compound, system, functional, remark, "ΔE_pass vs. orthorhombic S8 (exothermic < 0), EF at midgap of a-InGaZnO4 [eV]", "ΔE for passivation by H2S with H2 released, negative if exothermic, EF at mid-gap of a-InGaZnO4 [eV]"
O vacancy with added S near the amorphous Al2O3/amorphous InGaZnO4 interface, "d_int = 0.7 Å (in a-InGaZnO4, from interface #2)", HSE06, one site in one model; a lower structure may be missing; the passivant doesn't stay bonded at the defect; includes a wider rearrangement of the stack; an unsure charge correction; its depth differs with its charge; not checked against measurements, -4.44, -4.01